Benchmark for Lu5Ir4Ge10 (P4/mbm)

Band gap: calculated: r2SCAN meta-GGA 0.00 eV | expt.: 0 eV (tP38 (Co4Sc5Si10 type), a metal, no gap)